clean Si(111)(2×2), adatom–rest-atom model, surface Si atom (bonded to 3 Si, and to Br of the adsorbate; 0.2 Å above the adsorbate-free surface's top heavy atom) beside reacted HBr (split into Br (on Si) and H (on Si)), surface coverage 0.65 nm⁻² | HSE06 ΔSCF on r2SCAN+rVV10 geometries (remark: its lab check passed, but had no case like this; the real surface's full reconstruction is left out; other products may be lower) | Si 2p3/2 core-level binding energy (CLBE, from the surface's pre-adsorption vacuum level, aligned to one measured peak) 105.07 eV | Si 2p3/2 binding energy shift relative to the substrate peak 0.97 eV
bare Cu(100), Si atom (in H8NSi3; bonded to 3 H and N) of reacted trisilylamine (split into H8NSi3 (on Cu) and H (on Cu)), coverage 0.99 per nm² | PBEsol ΔSCF on r2SCAN+rVV10 geometries (remark: its lab check passed, but had no case like this; other products may be lower) | BE(Si 2p3/2) relative to the Fermi edge with single-line experimental calibration 100.97 eV
bare CoSi2(111), ending in a Si-Co-Si trilayer, surface Si atom (bonded to 3 Co and 3 Si, and to F of the adsorbate; level with the adsorbate-free surface's top heavy atom; one of 2 alike) beside intact adsorbed TaF5, coverage 0.91 per nm² | r2SCAN ΔSCF on r2SCAN+rVV10 geometries (remark: its lab check passed, but had no case like this; partly dissociated, with a bond stretched by over 18%) | BE(Si 2p3/2) relative to the Fermi edge with single-line experimental calibration 99.90 eV | Si 2p3/2 binding energy shift relative to the substrate peak 0.51 eV | initial-state component of the Si 2p3/2 binding energy shift with respect to the substrate line 0.41 eV | final-state (screening) contribution to the Si 2p3/2 binding energy shift from the substrate line 0.10 eV
silanol-terminated SiO2 (α-cristobalite, (101) face) with 4.9 single ≡Si–OH sites per nm², Si atom (in H2IO3Si; bonded to H, O and I, and to O of the surface) of the adsorbed product of the step O-SiH2I* + O3 → O-SiHI(OOOH)* (earlier: SiH2I2 binds at O-H and loses I as HI), surface coverage 0.61 nm⁻² | PBEsol ΔSCF on r2SCAN+rVV10 geometries (remark: its lab check passed, but had no case like this; the product may have lower forms) | Si 2p3/2 core-level binding energy (CLBE, from the surface's pre-adsorption vacuum level, aligned to one measured peak) 108.23 eV | Si 2p3/2 binding energy shift relative to the substrate peak -0.17 eV